Calculated properties

At the rVV10 level, a sheet of Cd3ZnSe4 in I-42m, tetragonal (1-layer) shows a VBM depth below vacuum of 6.14 eV.
At the HSE03 level, monoclinic hafnium(IV) oxide (001) in P21/c, monoclinic (slab thickness = 7.8 Å) (remark: doubtful: the cells may differ in a second way, such as a distortion that only some of them made, so their differences needn't come from the stated change) shows a VBM depth below vacuum of 8.13 eV.
According to GGA-PBEsol, beta-trisilicon tetranitride (0001) (slab thickness = 7.3 Å) has a VBM depth below vacuum of 5.82 eV.
At the HSE06@PBE level, the (010) surface of Al6P4SbAs in Cm (17.9 Å film) shows a VBM depth below vacuum of 5.46 eV.
According to GGA-PBEsol, ThCr2Si2-type Zn2BaAs2 (101) (slab thickness = 3.9 Å) has a VBM depth below vacuum of 4.01 eV.
According to DFT-LDA, GeSiO4 (001) in P21, monoclinic (slab thickness = 21.1 Å) has a VBM depth below vacuum of 8.19 eV.
According to HSE06@PBE, SnSiO4 (010) in Pc, monoclinic (slab thickness = 5.3 Å) has a VBM depth below vacuum of 9.64 eV.
According to DFT-LDA, a sheet of Zr2SSe3 in Cm, monoclinic (1-layer) has a VBM depth below vacuum of 5.94 eV.
According to revTPSS, tetragonal rutile tin(IV) oxide (001) (slab thickness = 4.8 Å) has a VBM depth below vacuum of 6.20 eV. Measurements on SnO2 (P42/mnm) find an ionisation energy of 8.6 eV.
According to HSE06 hybrid DFT, ScInCu2O4 (11-20) in P-3m1, trigonal (slab thickness = 6.5 Å) has a VBM depth below vacuum of 5.13 eV.
At the r2SCAN+D4 level, a sheet of α-anhydrous magnesium chloride in R-3m, rhombohedral (2 monolayers) shows a VBM depth below vacuum of 8.59 eV.
At the r2SCAN meta-GGA level, a sheet of TiZrN2Cl2 in P2/m, monoclinic (1-layer) shows a VBM depth below vacuum of 6.99 eV.
At the HSE06@PBE level, a (110) film of mercury(II) sulfide (~10 Å thick) shows a VBM depth below vacuum of 6.08 eV.
At the r2SCAN meta-GGA level, a sheet of HfNI in R-3m (3 layers) shows a VBM depth below vacuum of 5.23 eV.
At the GGA-PBE level, a sheet of SnZrHfSe6 in P312, trigonal (1-layer) shows a VBM depth below vacuum of 5.73 eV.
At the GGA-PBE level, B2NP (11-20) in P3m1, trigonal (slab thickness = 5.8 Å) shows a VBM depth below vacuum of 5.28 eV.